Simulation summary

pristine Cu(111) after an uptake of 9.1 Cl atoms nm⁻², recoil ejection of Cu from the surface, kick along the outward normal to the Cu atom, which has 9 Cu-Cu and 3 Cu-Cl bonds to the surface and lies 1.60 Å below the highest atom, 0.66 nm² cell at 0 K, one trajectory after a recoil of 7.485 eV by r2SCAN molecular dynamics => restoring force on Cu at 87.12 fs 1.97 eV/Å, restoring force on Cu at 105.53 fs 1.74 eV/Å, restoring force on Cu at 123.95 fs 1.45 eV/Å, restoring force on Cu at 150.29 fs 0.88 eV/Å, restoring force on Cu at 181.55 fs 0.37 eV/Å